r²SCAN+rVV10 with HSE06 band edges gives N on As's site in Sr3SnAs4 (space group Pnma) (site 4c at 0.18 0.25 0.79, in the growth that favours it most) a charge-state 0 formation energy (E_F at the VB maximum) of 1.57 eV. r2SCAN predicts that the (0 0 1) surface plane of Sc₃Se₂S (space group Immm) (Se termination above Sc) has an outward relaxation of surface Se atoms relative to the slab center of 0.06 Å. HSE06 gives substitutional lithium on the tin site in β-SnS (space group Cmcm) (remark: By its imaginary polar vibration the perfect crystal would distort at 0 K, and these numbers are for the undistorted form) a (0/−) thermodynamic transition level above the valence band edge of 0.00 eV and a (0/−) thermodynamic transition level below the conduction band edge of 0.56 eV. HSE06 gives substitutional zirconium on the hafnium site neighboring substitutional tungsten on the hafnium site in monoclinic HfO₂ a metastable (−/2−) thermodynamic transition level above the valence band edge of 5.52 eV and a metastable (−/2−) thermodynamic transition level below the conduction band edge of 0.16 eV. r²SCAN+rVV10 gives the (1 1 1) surface plane of antiperovskite PbSr₃O (half a layer of O termination above Sr₃Pb) a work function Φ of 3.19 eV. r2SCAN predicts that F on O's site next to Sc on Mg's site in MgO (space group Fm-3m) (remark: at or just beyond a band edge in HSE06) has a (0/−) thermodynamic transition level above the valence band edge of 6.06 eV. r²SCAN+rVV10 with HSE06 band edges predicts that a magnesium monovacancy in chalcopyrite SnMgAs₂ (remark: further charges may be stable) has a ZPL position for electron capture by a center of charge 0 of 0.74 eV and a relaxation energy for electron capture in charge state 0 of 1.00 eV. HSE06 gives substitutional fluorine on the oxygen site in BaGeSi₃O₉ (space group P6̄c2) (12l site at (0.1, 0.43, 0.11)) a (+/−) thermodynamic transition level above the valence band edge of 4.79 eV and a (+/−) thermodynamic transition level below the conduction band edge of 1.21 eV. r²SCAN with HSE06 band edges gives substitutional carbon on the phosphorus site in ZnCdSi₂P₄ (space group I4̄) (under the most favorable growth conditions for the defect) (remark: further charges may be stable) a defect formation enthalpy with the Fermi energy at midgap of 1.85 eV. r²SCAN+rVV10 with HSE06 band edges predicts that substitutional oxygen on the phosphorus site in In₃AgP₂Te₂ (space group P4̄m2) (remark: further charges may be stable) has a (0/−) thermodynamic transition level above the valence band edge of 0.34 eV and a (0/−) thermodynamic transition level below the conduction band edge of 0.39 eV. r²SCAN+U gives the (1 0 0) surface plane of NiNd₂BaO₅ (space group Immm) (NiNd2BaO5 termination above NiNd2BaO5, from the bulk band edges) (remark: 4f levels left out) a VBM depth below vacuum of 3.94 eV. r2SCAN gives a neutral iron monovacancy in FeNbP (space group Pnma) (Fe-rich) a formation energy of the unrelaxed defect of 1.22 eV and a net moment change of 0.0 Bohr magnetons.